Calculated properties

Calculations on Mn6Co5Ga [P3m1] with DFT (r2SCAN) yield a ΔE_f of -0.17 eV atom⁻¹.
Calculations on the Ti4Ni4Ge7(301) surface [#139] (no spin) with DFT (r2SCAN) yield a vacuum work function of 4.66 eV.